Simulation summary

Q: What does PBEsol give for Cs2GeBr2F4 [I4/mmm]?
A: The net magnetization is 0.00 Bohr magnetons per atom.

Task: estimate the r2SCAN result for InSBr [Pmmn].
Answer: conduction-band effective mass 0.55 m_e